Task: estimate the SevenNet-l3i5 (machine-learned potential) result for Nb6Mo2CoNi3Cu4 (No. 42) (remark: doubtful: it relaxed to a cell whose proportions differ from the given one's by over 8%).
Answer: mixing energy relative to Nb3MoCo2Cu2 and Nb3MoNi2Cu2 in the P4mm structure -2.607 meV atom⁻¹